{"formula": "ordered Ga0.5Al0.5Bi", "sg": "P3m1", "case": "-1.6% uniaxial strain parallel to [0001]", "xc": "PBEsol", "volume [Å³ per atom]": 32}
{"formula": "B2 MnZn", "sg": "Pm-3m", "case": "-1.6% biaxial strain in the (001) plane", "xc": "RPBE", "net moment [μB per atom]": 0.0}